## Mg2PtSn in P6_3/mmc, (0001) surface, 4.2 Å film
LDA results
remark: doubtful
E_vac − E_F: 2.89 eV